{"compound": "InGaZnO4", "space_group": "P2/m, No. 10", "system": "Li-Al pair (Li_Zn–Al_Zn), ordered cations, spin moment of 1 μB in the +1 charge state and 0 μB in the 0 charge state", "method": "HISS", "remark": "from an extrapolated curve; such barriers missed their lab check, and real ones can be far lower", "Marcus capture barrier (electron capture at charge +1) [eV]": 0.43, "classical capture barrier from the configuration-coordinate curves (hole capture at charge 0) [eV]": 0.12, "Marcus capture barrier (hole capture at charge 0) [eV]": 0.10}
{"compound": "anatase TiO2 supercell of 12 formula units with 4 Zn and 8 Sb substituting for Ti", "system": "stress-free Cm phase, most stable arrangement tested, ideal anatase frame with a ≤ b", "method": "DFT (LDA)", "remark": "the same calculation in r2SCAN+rVV10 missed its lab check", "soft-mode frequency along a [cm-1]": 256, "soft-mode frequency along b [cm-1]": 220, "soft-mode frequency along c [cm-1]": 350}